First-principles data

When a (100) slab of tetragonal Ti2Pd2In (P4/mbm) (d_slab = 3.7 Å) is calculated with HSE06 hybrid DFT, the density of states within about 0.2 eV of the Fermi level is 0.631 states/eV per atom.